DFT results

With r²SCAN+rVV10 with HSE06 band edges, we obtain for P63/mmc Zr2InN(0001) on F-43m ZnSe(110) (remark: this method failed a lab check: a barrier's change between two metals on one substrate) an n-type barrier height of 0.138 eV and a p-type barrier height of 2.20 eV.

With r²SCAN+rVV10 with HSE06 band edges, we obtain for a film of fcc Pt(110) on orthorhombic RuAs₂(010), coincidence cell 2 (remark: this method failed a lab check: a barrier's change between two metals on one substrate) an n-type barrier height of 0.0678 eV and a p-type barrier height of 0.930 eV.

With r²SCAN+rVV10 with HSE06 band edges, we obtain for a film of TaN(11-20) (P-6m2) on ε-ZnO₂H₂(001) (remark: this method failed a lab check: a barrier's change between two metals on one substrate) an n-type barrier height of 0.442 eV and a p-type barrier height of 4.48 eV.

Calculations on a film of face-centered cubic Ag(111) on hexagonal WS₂(0001), coincidence cell 2 with r²SCAN+rVV10 with HSE06 band edges (remark: this method failed a lab check: a barrier's change between two metals on one substrate) yield an n-type barrier height of 0.408 eV and a p-type barrier height of 1.10 eV.

With r²SCAN+rVV10 with HSE06 band edges, we obtain for Pmmn CuTe(001) on 6H SiC(0001)B (remark: this method failed a lab check: a barrier's change between two metals on one substrate) an n-type barrier height of 2.26 eV and a p-type barrier height of 0.658 eV.

With r²SCAN+rVV10 with HSE06 band edges, we obtain for a film of 413 MAX phase AlTi₄N₃(0001) on rhombohedral CaSnF₆(01-12) (remark: this method failed a lab check: a barrier's change between two metals on one substrate) an n-type barrier height of 0.244 eV and a p-type barrier height of 7.73 eV.

With r²SCAN+rVV10 with HSE06 band edges, we obtain for a film of α-Al(111) on zircon-type TbPO₄(110) (remark: this method failed a lab check: a barrier's change between two metals on one substrate; 4f levels left out) an n-type barrier height of 2.38 eV and a p-type barrier height of 5.53 eV.

Calculations on a film of cubic Laves phase YPt₂(110) on rhombohedral CaCN₂(01-12) with r²SCAN+rVV10 with HSE06 band edges (remark: this method failed a lab check: a barrier's change between two metals on one substrate) yield an n-type barrier height of 2.25 eV and a p-type barrier height of 2.60 eV.

Calculations on P-421c Pd4Se(100) on Fd-3m Si(110), fit 2 with r²SCAN+rVV10 with HSE06 band edges (remark: this method failed a lab check: a barrier's change between two metals on one substrate) yield an n-type barrier height of 0.711 eV and a p-type barrier height of 0.405 eV.

With r²SCAN+rVV10 with HSE06 band edges, we obtain for the Zn(0001)/single-layer SnO contact (remark: this method failed a lab check: a barrier's change between two contacts, against spectra) an n-type barrier height of 1.57 eV and a p-type barrier height of 2.41 eV.

Calculations on a film of cubic YMg(100) on cubic CaO(100) with r²SCAN+rVV10 with HSE06 band edges (remark: this method failed a lab check: a barrier's change between two metals on one substrate) yield an n-type barrier height of 0.330 eV and a p-type barrier height of 4.98 eV.

With r²SCAN+rVV10 with HSE06 band edges, we obtain for Fm-3m LaSe(100) on I4/mmm BaO2(110), fit 2 (remark: this method failed a lab check: a barrier's change between two metals on one substrate) an n-type barrier height of 0.180 eV and a p-type barrier height of 3.68 eV.

Calculations on a film of cubic CoAl(110) on hexagonal CdS(11-20) with r²SCAN+rVV10 with HSE06 band edges (remark: this method failed a lab check: a barrier's change between two metals on one substrate) yield an n-type barrier height of -0.123 eV and a p-type barrier height of 2.31 eV.

Calculations on a film of cubic YB₆(111) on cubic AlAs(110) with r²SCAN+rVV10 with HSE06 band edges (remark: this method failed a lab check: a barrier's change between two metals on one substrate) yield an n-type barrier height of 0.751 eV and a p-type barrier height of 1.23 eV.

With r²SCAN+rVV10 with HSE06 band edges, we obtain for a film of hexagonal Cd(0001) on monoclinic HfSe₃(001) (remark: this method failed a lab check: a barrier's change between two metals on one substrate) an n-type barrier height of 0.613 eV and a p-type barrier height of 0.214 eV.

Calculations on a film of fcc Pt(100) on monoclinic NdS₂(100) with r²SCAN+rVV10 with HSE06 band edges (remark: this method failed a lab check: a barrier's change between two metals on one substrate; 4f levels left out) yield an n-type barrier height of -0.101 eV and a p-type barrier height of 1.12 eV.

Calculations on the SrO(110)/Nb(110) interface with r²SCAN+rVV10 with HSE06 band edges yield an n-type barrier height of 0.634 eV.

With r²SCAN+rVV10 with HSE06 band edges, we obtain for Fm-3m Ir(110) on Pnnm InS(100) (remark: this method failed a lab check: a barrier's change between two metals on one substrate) an n-type barrier height of 0.341 eV and a p-type barrier height of 1.55 eV.

With r²SCAN+rVV10 with HSE06 band edges, we obtain for a film of hexagonal NbN(10-10) on cubic AlP(110) (remark: this method failed a lab check: a barrier's change between two metals on one substrate) an n-type barrier height of 0.282 eV and a p-type barrier height of 1.98 eV.

With r²SCAN+rVV10 with HSE06 band edges, we obtain for a film of orthorhombic Ru₄Si₃(001) on tetragonal Ba₂SnO₄(001) (remark: this method failed a lab check: a barrier's change between two metals on one substrate) an n-type barrier height of 0.818 eV and a p-type barrier height of 3.60 eV.

Calculations on a film of hexagonal Zr₅Al₃C(10-11) on SiC(110) (F-43m) with r²SCAN+rVV10 with HSE06 band edges (remark: this method failed a lab check: a barrier's change between two metals on one substrate) yield an n-type barrier height of 0.528 eV and a p-type barrier height of 1.70 eV.

Calculations on a film of face-centered cubic Ag(100) on tetragonal LaOBr(001) with r²SCAN+rVV10 with HSE06 band edges (remark: this method failed a lab check: a barrier's change between two metals on one substrate) yield an n-type barrier height of 1.08 eV and a p-type barrier height of 3.94 eV.

Calculations on the Y(0001)/single-layer MoS₂ contact with r²SCAN+rVV10 with HSE06 band edges (remark: this method failed a lab check: a barrier's change between two contacts, against spectra) yield an n-type barrier height of 0.536 eV and a p-type barrier height of 1.54 eV.

With r²SCAN+rVV10 with HSE06 band edges, we obtain for a film of tetragonal MoSi₂(101) on tetragonal PbTiO₃(100) (remark: this method failed a lab check: a barrier's change between two metals on one substrate) an n-type barrier height of 0.497 eV and a p-type barrier height of 2.36 eV.

Calculations on a film of trigonal ZrTe₂(0001) on cubic Cs₂PbCl₆(110) with r²SCAN+rVV10 with HSE06 band edges (remark: this method failed a lab check: a barrier's change between two metals on one substrate) yield an n-type barrier height of 0.124 eV and a p-type barrier height of 2.30 eV.

With r²SCAN+rVV10 with HSE06 band edges, we obtain for the Cu(111)/single-layer MoSe₂ contact (remark: this method failed a lab check: a barrier's change between two contacts, against spectra) an n-type barrier height of 0.588 eV and a p-type barrier height of 1.22 eV.

With r²SCAN+rVV10 with HSE06 band edges, we obtain for I4/mmm NbGa3(112) on Pmc21 AlInN2(010) [wurtzite (10-10)] (remark: this method failed a lab check: a barrier's change between two metals on one substrate) an n-type barrier height of 0.248 eV and a p-type barrier height of 2.27 eV.

With r²SCAN+rVV10 with HSE06 band edges, we obtain for the NaF(110)/Ru(0001) interface an n-type barrier height of 3.83 eV.

With r²SCAN+rVV10 with HSE06 band edges, we obtain for a film of hexagonal Ti₂InN(0001) on hexagonal WS₂(0001) (remark: this method failed a lab check: a barrier's change between two metals on one substrate) an n-type barrier height of 0.501 eV and a p-type barrier height of 1.00 eV.

Calculations on the VSi₂/Cd₂SeTe(001) interface with r²SCAN with HSE06 band edges (remark: this method failed a lab check: a barrier's change between two contacts on one III–V crystal; this method failed a lab check: a barrier's change between two nitrides or other such compounds on Si or Ge) yield an n-type barrier height of 0.146 eV and a p-type barrier height of 0.951 eV.

With r²SCAN+rVV10 with HSE06 band edges, we obtain for Pm-3m ScRh3(111) on P42/mnm TiO2(101) (remark: this method failed a lab check: a barrier's change between two metals on one substrate) an n-type barrier height of 0.536 eV and a p-type barrier height of 2.84 eV.

With r²SCAN with HSE06 band edges, we obtain for the Lu/InGaAs₂(001) interface (remark: this method failed a lab check: a barrier's change between two contacts on one III–V crystal; this method failed a lab check: a barrier's change between two nitrides or other such compounds on Si or Ge) an n-type barrier height of -0.473 eV and a p-type barrier height of 0.992 eV.